First-principles data

PBE0-D3(BJ)/SMD//B3LYP-D4 gives the aqueous cleavage of the Si-N bond of Si(NH2)2F-NHSiH3 (a cluster model of silicon nitride) by water (helped by NH4⁺) (3 further explicit waters, etchant at 1 mol/L, associative path) (remark: this method missed its lab check) a G(Int6, adduct) − G(separated reactants) at 25 °C of -42.7 kJ mol⁻¹, a Gibbs energy of the seventh transition state relative to the separated reactants (Si-N breaks, 25 °C) of -21.0 kJ/mol and a ΔG of the product complex vs. separated reactants (25 °C) of -61.8 kJ mol⁻¹.